1. monoclinic LiTlVI₆ (C2): r2SCAN+U+rVV10 distance between the nearest vanadium and iodine atoms 2.76 Å, distance between the nearest lithium and iodine atoms 2.88 Å, distance between the nearest thallium and iodine atoms 3.18 Å
2. TiCrFeGa (F-43m): r2SCAN electron effective mass 1.10 m0